{"compound": "lithium hydrogen sulfide (LiHS)", "space_group": "P4/nmm, tetragonal", "measured": "LiHS (P42/mmc): density 1.38 g/cm³", "method": "r2SCAN", "density [g/cm³]": 1.29, "cohesive energy [eV/atom]": 3.13}
{"compound": "BaCr2As2", "space_group": "I4/mmm, tetragonal", "method": "r2SCAN", "density [g/cm³]": 5.75, "energy above competing phases [meV/atom]": -62, "cohesive energy [eV/atom]": 3.69, "states at Fermi level [per eV per atom]": 0.56}
{"compound": "Fe7RhN", "space_group": "I-4m2, tetragonal", "method": "r2SCAN", "density [g/cm³]": 8.03, "cohesive energy [eV/atom]": 4.85, "states at Fermi level [per eV per atom]": 0.502}
{"compound": "SrHf4O9", "space_group": "I-4, tetragonal", "method": "r2SCAN", "density [g/cm³]": 9.18, "energy above competing phases [meV/atom]": 131, "cohesive energy [eV/atom]": 7.39}
{"compound": "NpTe", "space_group": "Fm-3m", "method": "r2SCAN+rVV10", "density [g/cm³]": 9.82, "energy above competing phases [meV/atom]": -65, "cohesive energy [eV/atom]": 4.96, "states at Fermi level [per eV per atom]": 0.80}
{"compound": "YCo4Al", "space_group": "Cmmm", "method": "r2SCAN", "density [g/cm³]": 6.68, "energy above competing phases [meV/atom]": 31, "cohesive energy [eV/atom]": 4.67, "states at Fermi level [per eV per atom]": 0.52}
{"compound": "Rb3Mg4Sb5O18", "space_group": "P321, trigonal", "method": "r2SCAN+rVV10", "density [g/cm³]": 4.22, "energy above competing phases [meV/atom]": 56, "cohesive energy [eV/atom]": 4.56}
{"compound": "Co2FeO4", "space_group": "Imma", "method": "r2SCAN+U", "density [g/cm³]": 5.57, "energy above competing phases [meV/atom]": 28}
{"compound": "Li4AgCl5", "space_group": "P2_1, monoclinic", "method": "r2SCAN", "density [g/cm³]": 2.41, "energy above competing phases [meV/atom]": 9, "cohesive energy [eV/atom]": 3.34}
{"compound": "LaAsS", "space_group": "Pnma", "method": "r2SCAN", "density [g/cm³]": 5.60, "cohesive energy [eV/atom]": 5.16}
{"compound": "Zr2TiTl", "space_group": "P4/mmm", "method": "r2SCAN", "density [g/cm³]": 8.38, "energy above competing phases [meV/atom]": 27, "cohesive energy [eV/atom]": 4.65, "states at Fermi level [per eV per atom]": 0.63}
{"compound": "Ni3AlH", "space_group": "Pm-3m, cubic", "method": "r2SCAN", "density [g/cm³]": 7.41, "cohesive energy [eV/atom]": 4.38, "states at Fermi level [per eV per atom]": 0.19}
{"compound": "Rb2TeS2", "space_group": "C2/c, monoclinic", "method": "r2SCAN+rVV10", "density [g/cm³]": 3.79, "energy above competing phases [meV/atom]": 22, "cohesive energy [eV/atom]": 3.04}
{"compound": "lithium manganese(III) oxide (LiMnO2)", "space_group": "P2_1, monoclinic", "measured": "LiMnO2 (orthorhombic, Pmmn): density 4.2 g/cm³", "method": "r2SCAN+U+rVV10", "density [g/cm³]": 4.20, "energy above competing phases [meV/atom]": 56}
{"compound": "cubic tungsten carbide", "measured": "WC (P-6m2): cohesive energy 376 kcal/mol; WC (α, hexagonal, P-6m2): density 15.7 g/cm³ (293 K)", "method": "PBE", "density [g/cm³]": 15.48, "cohesive energy [eV/atom]": 7.83, "states at Fermi level [per eV per atom]": 0.53}
{"compound": "sodium scandium tetrafluoride (NaScF4)", "space_group": "P3, trigonal", "method": "r2SCAN", "density [g/cm³]": 3.78, "cohesive energy [eV/atom]": 5.25}
{"compound": "ScTaVB6", "space_group": "P6mm, hexagonal", "method": "r2SCAN", "density [g/cm³]": 7.10, "energy above competing phases [meV/atom]": 32, "cohesive energy [eV/atom]": 6.83, "states at Fermi level [per eV per atom]": 0.24}
{"compound": "RbZrSbO5", "space_group": "Pnma, orthorhombic", "method": "r2SCAN", "density [g/cm³]": 4.96, "energy above competing phases [meV/atom]": 88, "cohesive energy [eV/atom]": 5.30}
{"compound": "double perovskite NaBa2IO6", "method": "r2SCAN", "density [g/cm³]": 5.95, "cohesive energy [eV/atom]": 4.35}
{"compound": "Zr3Co4Sn", "space_group": "R-3m", "method": "r2SCAN", "density [g/cm³]": 8.13, "energy above competing phases [meV/atom]": -2, "cohesive energy [eV/atom]": 5.26, "states at Fermi level [per eV per atom]": 0.23}
{"compound": "Sm2Mo2C3", "space_group": "C2/m, monoclinic", "method": "r2SCAN", "density [g/cm³]": 8.01, "energy above competing phases [meV/atom]": 12, "states at Fermi level [per eV per atom]": 0.45}
{"compound": "K2WF7", "space_group": "C222_1, orthorhombic", "method": "r2SCAN+U", "density [g/cm³]": 3.45, "energy above competing phases [meV/atom]": 9}
{"compound": "Ta5Ge3C", "space_group": "P6_3/mcm, hexagonal", "method": "r2SCAN", "density [g/cm³]": 13.87, "energy above competing phases [meV/atom]": 4, "cohesive energy [eV/atom]": 6.99, "states at Fermi level [per eV per atom]": 0.30}
{"compound": "NiFeN", "space_group": "P4/mmm, tetragonal", "method": "PBE", "density [g/cm³]": 7.39, "energy above competing phases [meV/atom]": 121, "cohesive energy [eV/atom]": 4.96, "states at Fermi level [per eV per atom]": 0.69}
{"compound": "Sr4Co2Fe2O11", "space_group": "Immm, orthorhombic", "method": "r2SCAN", "density [g/cm³]": 5.50, "energy above competing phases [meV/atom]": 53, "cohesive energy [eV/atom]": 5.19, "states at Fermi level [per eV per atom]": 0.06}
{"compound": "AcBO3", "space_group": "Pnma", "method": "r2SCAN", "density [g/cm³]": 7.01, "energy above competing phases [meV/atom]": -145, "cohesive energy [eV/atom]": 7.01}
{"compound": "trigonal lithium potassium sulphate", "measured": "KLiSO4 (P63): density 2.393 g/cm³ (293 K)", "method": "r2SCAN", "density [g/cm³]": 2.40, "energy above competing phases [meV/atom]": -8, "cohesive energy [eV/atom]": 4.45}
{"compound": "LaCo6", "space_group": "C2/m, monoclinic", "method": "PBE", "density [g/cm³]": 7.55, "energy above competing phases [meV/atom]": 126, "cohesive energy [eV/atom]": 4.83, "states at Fermi level [per eV per atom]": 0.76}
{"compound": "In2Se2S", "space_group": "I4_1/amd, tetragonal", "method": "r2SCAN+rVV10", "density [g/cm³]": 5.23, "energy above competing phases [meV/atom]": 21, "cohesive energy [eV/atom]": 3.44}
{"compound": "BaTc2As2", "space_group": "I4/mmm, tetragonal", "method": "r2SCAN", "density [g/cm³]": 7.30, "cohesive energy [eV/atom]": 4.69, "states at Fermi level [per eV per atom]": 0.515}
{"compound": "BaPtSn3", "space_group": "I4mm, tetragonal", "method": "r2SCAN+rVV10", "density [g/cm³]": 8.55, "cohesive energy [eV/atom]": 4.51, "states at Fermi level [per eV per atom]": 0.336}
{"compound": "NaMnAsO4", "space_group": "R-3, rhombohedral", "method": "r2SCAN+U", "density [g/cm³]": 3.56}